Computed values

According to r²SCAN+rVV10, C6 F1 Rb1 (P3m1) has a total magnetic moment per atom of 0.0 μB/atom.
According to DFT-PBE, Sr2B6O11 (P1) has a density of 3.12 g/cc, a formation energy ΔEcp relative to the most competing phases of 10 meV atom⁻¹ and an energy of cohesion of 6.58 eV per atom.